First-principles data

When Pt solute in CuAl2 (I4/mcm) (chemical-potential range limited by precipitation of the pure elements or by vacancies forming spontaneously, without other compounds as competing phases) is calculated with RPBE on r²SCAN geometries (remark: the same calculation in r2SCAN missed its lab check; this route is in doubt), the activation energy for Al-vacancy-mediated diffusion at equilibrium under Cu-rich conditions, referenced to the most stable site is 2.28 eV and the equilibrium E_a for Al-vacancy-assisted diffusion from the ground-state site, Al-rich is 3.18 eV.